## monoclinic Mo1 S2 Se2 W1 (space group Pm, #6), neutral antisite Mo on the W sublattice (MoW) (next to 4 S and 2 Se), 24-atom supercell, elemental reference states
PBE results
remark: doubtful: it includes the strain energy of another functional's geometry
formation energy: -0.28 eV

## cubic perovskite SrTiO<sub>3</sub>, neutral antisite Ti on the Sr sublattice (TiSr), 35-atom supercell, elemental reference states
PBE results
remark: doubtful: it includes the strain energy of another functional's geometry
formation energy: 4.52 eV

## rhombohedral Li16 N8 Nb2 O1 (space group R-3, #148), neutral N-site vacancy (VN) (site 1 of 2), 27-atom supercell, elemental reference states
vdW-DF results
formation energy: 4.86 eV

## tetragonal Nb1 O4 Zr1 (space group P-4m2, #115), neutral antisite Nb on the Zr sublattice (NbZr), 24-atom supercell, elemental reference states
PET-MAD-S 1.6 (machine-learned potential) results
formation energy: 3.43 eV

## YCoGa5 (space group P4/mmm), neutral Ga vacancy (12-fold site), 28-atom cell, from the pure elements
LDA results
remark: doubtful: it includes the strain energy of another functional's geometry
formation energy: 1.49 eV

## PdNb2S6, neutral Nb vacancy in a sheet, 27-atom cell, from the pure elements
PBEsol results
formation energy: 6.27 eV

## hexagonal Nb1 S2 Te2 W1 (space group P-6m2, #187), neutral antisite S on the Te sublattice (STe), 24-atom supercell, elemental reference states
PBE+D3(BJ) results
formation energy: -1.32 eV

## monoclinic Nb1 S4 Sn1 (space group P2/m, #10), neutral Sn self-interstitial (Sn<sub>i</sub>), 24-atom supercell, elemental reference states
PBE+D3(BJ) results
formation energy: -0.14 eV

## rhombohedral Bi1 Ga1 In2 O6 (space group R3, #146), neutral antisite Bi on the In sublattice (BiIn) (site 1 of 2), 30-atom supercell, elemental reference states
PBE results
formation energy: 1.24 eV

## zincblende AlP (space group F-43m, #216), neutral P-site vacancy (VP), 54-atom host supercell, P-rich regime
revPBE results
remark: doubtful: it includes the strain energy of another functional's geometry
formation energy: 4.03 eV

## hexagonal Ta1 Te4 W1 (space group P-6m2, #187), neutral Te-site vacancy (VTe) (next to 3 Ta), 24-atom supercell, elemental reference states
optB88-vdW results
remark: doubtful: it includes the strain energy of another functional's geometry
formation energy: 2.03 eV

## monoclinic Ge3 Pt8 Si5 (space group Pm, #6), neutral Si-site vacancy (VSi) (site 1 of 4), 32-atom supercell, elemental reference states
PBEsol results
remark: doubtful: it includes the strain energy of another functional's geometry
formation energy: 1.79 eV

## tetragonal C1 Hf1 N3 Ti3 (space group P4/mmm, #123), neutral C-site vacancy (VC), 32-atom supercell, elemental reference states
MACE-MPA-0 (machine-learned potential) results
formation energy: 1.49 eV

## orthorhombic Ge1 Hf1 O8 Sn2 (space group Cmm2, #35), neutral O-site vacancy (VO) (site 3 of 4), 24-atom supercell, elemental reference states
RPBE results
formation energy: 3.03 eV

## monoclinic B1 W1 (space group C2/c, #15), neutral interstitial O atom (O<sub>i</sub>), 32-atom host supercell, W-rich regime
PBE results
formation energy: 2.33 eV

## trigonal Al2 Ga1 N3 (space group P3m1, #156), neutral N-site vacancy (VN) (site 3 of 6), 48-atom supercell, elemental reference states
PBEsol results
formation energy: 5.37 eV

## tetragonal Cu1 Na1 Se1 (space group P4/nmm, #129), neutral Se-site vacancy (VSe), 24-atom supercell, elemental reference states
PET-MAD-S 1.6+D3(BJ) (machine-learned potential) results
formation energy: 3.26 eV

## orthorhombic Al1 As3 Ga1 In1 (space group Imm2, #44), neutral As-site vacancy (VAs) (next to 2 Al and 2 Ga), 30-atom supercell, elemental reference states
PBE+D3 results
remark: doubtful: it includes the strain energy of another functional's geometry
formation energy: 3.62 eV

## trigonal In1 N2 Sc1 (space group P3m1, #156), neutral Sc-site vacancy (VSc), (0001) biaxial strain ε = -2%, 36-atom cell, relative to the pure elements
r2SCAN results
remark: doubtful: it includes the strain energy of another functional's geometry
formation energy: 10.45 eV

## CuPt-ordered Ga<sub>2</sub>PAs (space group R3m, #160), neutral P-site vacancy (VP), 28-atom supercell, elemental reference states
PBE results
formation energy: 3.40 eV

## trigonal Al3 Ga2 In1 P6 (space group P31m, #157), neutral antisite In on the Al sublattice (InAl), 36-atom supercell, elemental reference states
PBE results
formation energy: 0.87 eV

## scheelite LuVO<sub>4</sub>, neutral O-site vacancy (v<sub>O</sub>), 24-atom supercell, elemental reference states
PBE results
formation energy: 4.99 eV

## BaB6 (space group R-3m), neutral B vacancy, under +3% of biaxial strain in the (111) plane, 28-atom cell, Ba-rich
revPBE results
remark: doubtful: it includes the strain energy of another functional's geometry
formation energy: 4.00 eV

## trigonal Al2 Si2 Sr1 (space group P-3m1, #164), neutral antisite Si on the Al sublattice (SiAl), 30-atom supercell, elemental reference states
PBEsol results
formation energy: 0.49 eV

## In2PSb (space group P3m1), neutral P-on-Sb antisite, 36-atom cell, from the pure elements
PBEsol results
formation energy: -0.37 eV

## CrAsBr (space group R3m), neutral C interstitial, 24-atom cell, from the pure elements
PBEsol results
formation energy: 1.89 eV

## hexagonal Mo3 N4 W1 (space group P-6m2, #187), neutral N-site vacancy (VN) (next to 3 Mo and 3 W), 32-atom supercell, elemental reference states
PBE results
formation energy: 1.46 eV

## hcp Zn (space group P6<sub>3</sub>/mmc, #194), neutral vacancy (VZn), 36-atom supercell, elemental reference states
SevenNet-0 (machine-learned potential) results
formation energy: 0.34 eV
expt.: Zn (hcp, P63/mmc): vacancy formation energy 0.53 eV

## zincblende GaAs, neutral As self-interstitial (As<sub>i</sub>), 32-atom host supercell, As-rich regime
PW91 results
remark: doubtful: it includes the strain energy of another functional's geometry
formation energy: 3.70 eV

## alpha-PbO2-type SnO<sub>2</sub>, neutral Sn self-interstitial (Sn<sub>i</sub>), 48-atom host supercell, O-rich regime
MACE-MPA-0 (machine-learned potential) results
formation energy: 10.67 eV

## trigonal Al10 Mn1 Ta1 (space group P312, #149), neutral Al-site vacancy (VAl) (site 4 of 5), 36-atom supercell, elemental reference states
PBEsol results
formation energy: 1.35 eV

## NbO (space group Pm-3m), neutral Nb vacancy, 24-atom cell, Nb-rich
r2SCAN results
formation energy: 1.88 eV